Computed values

| Formula | Symmetry | Functional | Result |
|---|---|---|---|
| Ru2NiY4 | #166 | r2SCAN | atomic volume 22 Å^3/atom |
| Co2CsSbBr8 | #148 | r²SCAN+U+rVV10 | 5p orbital population per Cs atom (occupied states) 6.0; DOS-weighted average of E − E_VBM over occupied Cs 5p states -6.82 eV; 3d orbital population per Co atom (occupied states) 7.3; DOS-weighted average of E − E_VBM over occupied Co 3d states -3.48 eV; 5s orbital population per Sb atom (occupied states) 2.0; DOS-weighted average of E − E_VBM over occupied Sb 5s states -7.74 eV |